ZrYB4 [P6/mmm] | PET-OMAD-S (machine-learned potential) | elastic stiffness constant C44 179.7 GPa | Poisson's ratio (Hill) 0.161 | isotropic aggregate V_P 8.631 km/s | shear sound speed (polycrystalline) 5.487 km/s | θ_D from elastic constants 810.4 K
AlPd2Mg2 [Immm] | HSE06 | computed energy gap 0.00 eV
cubic FeBaO3 [Pm-3m] | r2SCAN (remark: doubtful) | min. optical phonon freq. at Γ (imag. as negative) 49.43 cm^-1
CaZn2GaAl [Imm2] | rMS-RPBEl | density of states within about 0.2 eV of the Fermi energy 0.357 states/eV per atom
ZnHgCdMgS4 [Pm] | HSE06 | computed minimum vertical band gap 2.239 eV
bismuth telluride [R-3c] | r2SCAN | computed energy gap 0.60 eV [experimental value: Bi2Te3 (R-3m): band gap = 0.15 eV (0 K)]
In4ZnAs4S [R3m] | LDA (remark: doubtful: it includes the strain energy of another functional's geometry) | formation energy -0.27 eV atom⁻¹
Mo3HfS5Te3 [P3m1] | rVV10 | density of states within about 0.4 eV of the Fermi energy 0.291 states/eV per atom | spin polarisation in the vicinity of the Fermi level 8.43 % | Voigt–Reuss–Hill shear modulus 22.75 GPa | E_VRH 58.64 GPa | elastic stiffness constant C11 118.4 GPa | elastic stiffness constant C12 48.01 GPa